At the DFT (PBEsol) level, the (001) facet of Co-Al compound CoAl4 (I4/m) (5.7 Å film) shows a work function φ of 4.52 eV.

At the DFT (PBE) level, the (101) facet of cobalt nickel silicide (CoNiSi4) (P4/mmm) (6.2 Å film) shows a work function φ of 4.89 eV.

According to DFT (LDA), the (010) facet of cobalt nickel germanide (CoNiGe2) (Pmc21) (17.9 Å film) has a work function φ of 4.50 eV.

According to DFT (PBEsol), the (010) surface of HfTiSi4 (Amm2) (3.6 Å film) has a work function φ of 4.62 eV.

According to DFT (PBE), the (110) facet of Mn-Ni-Au compound Mn2NiAu (P4/mmm) (4.2 Å film) has a work function φ of 4.35 eV.

According to hybrid DFT (HSE06), a (11-20) film of SbAs (about 10 Å thick, with P for the outermost Sb) (remark: doubtful: the step to a band edge, which was taken from another method's bands, may not hold here) has a work function φ of 5.01 eV.

At the DFT (PBEsol) level, the (0001) facet of Fe-Sn compound Fe3Sn (P63/mmc) (4.3 Å film) shows a work function φ of 4.59 eV.

At the DFT (PBE) level, neutral Si on the Te site in a sheet of silicon ditelluride (36-atom cell) shows a work function φ of 4.85 eV.